According to DFT (r2SCAN), HfNi4Al3 (P4/mmm, #123) has a ⟨V_Bader⟩(Hf) of 12.5 Å3, a ⟨V_Bader⟩(Ni) of 17.2 Å3 and a ⟨V_Bader⟩(Al) of 7.2 Å3.

At the DFT (r2SCAN) level, Sc5HfCu6 (Cmmm, #65) shows a Sc 3d orbital occupancy per atom of 1.9, a mean energy of the filled scandium 3d states measured from the Fermi level of -1.96 eV, a Hf 5d orbital occupancy per atom of 3.4, a mean energy of the filled hafnium 5d states measured from the Fermi level of -2.32 eV, a Cu 3d orbital occupancy per atom of 9.7 and a mean energy of the filled copper 3d states measured from the Fermi level of -3.45 eV.